- gaseous Hf(NCO)4⁺, doublet, cation of: tetrakis(isocyanato)hafnium: ωB97X-D3(BJ) shortest Hf-N distance (center to ligand) 1.981 Å, longest Hf-N distance (center to ligand) 2.081 Å, smallest N-Hf-N angle 75 degrees, largest N-Hf-N angle 116 degrees
- gaseous Hf(NMe2)4(py), py: pyridine: PBE0-D3(BJ) shortest Hf-N distance (centre to ligand) 2.048 Å, longest Hf-N distance (centre to ligand) 2.507 Å, intrinsic atomic orbital charge on the central Hf 1.36 e, Bader charge on the central Hf 2.49 e